According to r2SCAN+rVV10, Si(nPr)(OMe)3 adsorbed on bare β-Mo2N(001) (coverage 0.69 per nm², intact) (remark: the surface is metastable, as it has a lower form) has a shortest bond from adsorbate O to surface Mo of 2.15 Å, a shortest bond from adsorbate Si to surface N of 1.78 Å, a largest change in Si-O bond length on adsorption of 0.197 Å, a largest change in Si-C bond length on adsorption of 0.031 Å and a largest change in C-H bond length on adsorption of 0.017 Å. At the rev-vdW-DF2 level, OH adsorbed on Mo(110) already carrying 6.2 O adatoms per square nanometre (surface cell area 1.12 nm²) shows a shortest bond from adsorbate O to surface Mo of 2.12 Å and a O-H bond length within the adsorbate of 0.98 Å.